Simulation summary

zinc-blende GaAs in F-43m, Sn on Ga's site; HSE06 (remark: this method missed its lab check); most positive thermodynamically stable charge state 1 e; lowest stable charge state q 0.00 e
Al5W intermetallic in P6_322, oxygen interstitial; r²SCAN + defect scattering theory (remark: not checked against measurements; only the initial slope, as a whole at.% may add far less); direction-averaged residual resistivity per atomic percent in the dilute limit 8.86 μΩ cm per at.%; Δρ_0,a/c in the dilute limit 8.95 μΩ cm per at.%; specific residual resistivity along the c axis (dilute limit) 8.67 μΩ cm per at.%
amorphous Ga2O3 (a-Ga2O3), Ga atom (bonded to 5 O; 3.21 Å from the defect) at an O vacancy (charge +2; the missing O was bonded to 4 Ga; nearest metals Ga at 1.9 Å, Ga at 2.1 Å, Ga at 2.4 Å, Ga at 2.6 Å and Ga at 3.1 Å); LAK on r²SCAN geometries (remark: such values missed their lab check; a learned potential made the glass); C_Q(⁷¹Ga) -15.6 MHz
low-density amorphous structure of InGaZnO4 at 4.75 grams per cubic centimetre, Zn atom (bonded to 4 O; 3.54 Å from the defect) at an O vacancy (charge 0; the missing O was bonded to 1 In, 1 Ga and 1 Zn; nearest metals In at 1.5 Å, Zn at 1.7 Å, Ga at 2.7 Å, Zn at 2.9 Å and Zn at 3.5 Å); HSE06 on r²SCAN geometries (remark: such values missed their lab check; a learned potential made the glass; includes a lasting rearrangement of the glass); C_Q (e²qQ/h) of ⁶⁷Zn -27.4 MHz
YMgAl intermetallic in P-62m, r2SCAN structure; LAK + Boltzmann transport with a constant mean free path (remark: the same calculation in r2SCAN missed its lab check; the mean Hall coefficient's sign depends on the scattering that is assumed; so anisotropic that a polycrystal's value can lie far from the mean); low-field Hall coefficient R_0 for H ∥ a at T = 295 K -34.8 ×10⁻¹⁰ m³/C; ordinary Hall resistivity per unit field ρ_H/B at 295 K for weak B along c (negative for electron-like conduction) 20.7 ×10⁻¹⁰ m³/C; direction-averaged ordinary low-field Hall coefficient R_H at 295 K (negative for electrons) -16.3 ×10⁻¹⁰ m³/C
amorphous Al2O3 with 7.2 F per nm², reaction Al* + 3 F* + 2 SiI4(g) → Al vacancy + AlFI2(g) + 2 SiFI3(g) at a top Al atom (originally bonded to 2 O and 2 F), 1.11 nm² cell; RPBE//r²SCAN+rVV10 (remark: r2SCAN+rVV10 missed its lab check on which materials etch; one patch of a glass that a learned potential made; the surface is metastable, as it has a lower form); net reaction energy per atom removed 1.34 eV
cyclo[CH(SiH)CHCHCHCH]* on Ni/Si-terminated NiSi(111); rev-vdW-DF2 (remark: this method missed its lab check); ΔE_f (vs. SiH4(g), CH4(g), H2(g)) 4.20 eV
180° domain boundary on (10-10) in wurtzite CdS, the zigzag inversion boundary IDB*; PBEsol (remark: not checked against measurements); domain wall energy 103.1 mJ/m²; areal energy barrier for rigid domain-wall motion by one step 184.7 mJ/m²; polarization change across the domain wall 106.8 μC/cm²
β-Si3N4(10-10) slab, initially unpassivated, carrying adsorbed chlorine at an areal density of 6.0 atoms/nm², reaction Cl(g) → Cl(surface), 1.32 nm² cell; rev-vdW-DF2//r²SCAN+rVV10 (remark: not checked against measurements; a rebuilt layer, which a real surface needn't reach); average ΔE of reaction over the coverage range from zero to the present coverage -3.55 eV
wurtzite ZnO in P63mc, N on O's site next to interstitial H, charge +1, spin 1/2, about Cs symmetry, nucleus: O with 4 Zn at 1.91 to 2.00 Å, 3.23 Å from the atom with the most spin, mean of 2 alike; HSE06; ¹⁷O principal hyperfine coupling constant (smallest in magnitude) 1.47 MHz; ¹⁷O A-tensor eigenvalue of intermediate magnitude 1.60 MHz; ¹⁷O A-tensor eigenvalue of largest magnitude -11.0 MHz; core-polarisation term of the isotropic ¹⁷O HFCC 3.38 MHz
the gas-phase dissociative electron attachment e⁻ + SiF(NMe2)3 → Si(NMe2)3⁻ + F; ωB97M-V//ωB97X-D3(BJ) (remark: not checked against measurements); thermochemical threshold E_th(0 K) 5.95 eV
the gas-phase ligand exchange Ru(Me-amd)2(CO)2 + SiH2Cl2 → Ru(Me-amd)Cl(CO)2 + SiH2ClN(C(CH3)(NCH3))(CH3), Me-amd: N,N'-dimethylacetamidinate; ωB97X-D3(BJ); d(Ru-N) for the reacting bond of reactant 1 2.09 angstrom; Ru–N Mayer bond order in the first reactant (reacting bond) 1.02; Hirshfeld stockholder charge of the first reactant's ruthenium atom 0.42 e; Si–Cl interatomic distance for the bond undergoing reaction in the second reactant 2.04 angstrom; Mayer bond order of the second reactant's reacting silicon–chlorine bond 1.18; q_Hirshfeld(Si) in reactant 2 0.35 e